Computed values

Q: What does HSE06 hybrid DFT give for a Si atom (bonded to 4 C at 1.84 to 1.99 Å; bonded to the added C; 3.2 Å into the 4H-SiC from the interface at the Si face (0001) of 4H-SiC) at interstitial C (charge +2; 4.2 Å into the 4H-SiC from the interface at the Si face (0001) of 4H-SiC) in a stack of SiO2 on the polar faces of 4H-SiC (remark: one small model of the interface)?
A: The intrinsic-atomic-orbital (IAO) charge of Si (ground state) is 1.11 e.

Q: What does HSE06 hybrid DFT give for a Si atom (bonded to 1 H at 1.49 Å and 4 O at 1.69 to 1.75 Å; bonded to the added H; 4.3 Å into the amorphous SiO2 from the interface) at interstitial H (charge -1; 5.3 Å into the amorphous SiO2 from the interface) in a stack of SiO2 on Si(001) under 1.5% biaxial tension (remark: one small model of the interface)?
A: The intrinsic-atomic-orbital (IAO) charge of Si (ground state) is 1.55 e.